Simulation summary

Task: estimate the HISS result for a •N≡Si2Ga dangling bond with an added H, near the interface of Si3N4 on polar-face GaN (Si3N4/GaN interface #1 (Ga-polar, (0001)), 1.1 Å on the amorphous Si3N4 side) (remark: one site in one model; a lower structure may be missing; not checked against measurements).
Answer: energy released on binding a free H atom with the Fermi level in the middle of the GaN band gap 4.22 eV and energy released on binding a free H atom with the Fermi level at the bottom of the GaN conduction band 2.19 eV

Q: What does r2SCAN give for an O atom (neighbours Zn at 1.95 Å (which has 4 O), In at 2.06 Å (5 O), In at 2.13 Å (4 O); 2.65 Å from the defect) at an O vacancy holding two H (charge 0; as two H on metals; the missing O was bonded to 2 In and 2 Zn; nearest metals Zn at 1.9 Å, In at 2.4 Å, Zn at 2.6 Å, In at 2.8 Å and Zn at 3.0 Å) in amorphous In-Zn mixed oxide with a molar In-to-Zn ratio of 1:2 (remark: not checked against measurements; a learned potential made the glass; with the core hole its sign may differ)?
A: The initial-state O 1s core-level binding energy shift relative to the O average in the defect-free film is -0.60 eV and the initial-state chemical shift of the O 1s XPS binding energy from the same atom's defect-free value is -0.60 eV.

Q: What does rev-vdW-DF2 give for the band of the symmetric C-H stretch of CH3 bonded to C (one mode per cell) at the reacting site after the step O-SiMe3* + ZnEt2 → O-ZnEt* + SiMe3Et (earlier: SiMe3(NMe2) binds at O-H and loses NMe2 as HNMe2) on hydroxylated α-Al2O3(0001) surface with 15.3 bridging OH groups per nm² (computational cell 1.4 nm² in area) (remark: the product may have lower forms)?
A: The avg. bond length (stretching bonds) is 1.105 Å.

Q: What does rev-vdW-DF2//r2SCAN+rVV10 give for the reaction N-SiH(NMe2)2* + NH2 → N-SiH(NH2)(NMe2)* + NMe2 (ligand's substitution by a radical; following N-H* + SiH(NMe2)3 → N-SiH(NMe2)2* + HNMe2; the grafted Si is bonded to one NH of the surface) on β-Si3N4(0001) surface with 6.0 NH2/nm² and 6.0 NH/nm² (slab model with a 1.50 nm² lateral cell) (remark: not checked against measurements; a barrierless path may exist; an electron probably moves on adsorption; the surface has already gained unpaired spins)?
A: The activation energy from the adsorbed state is 0.46 eV.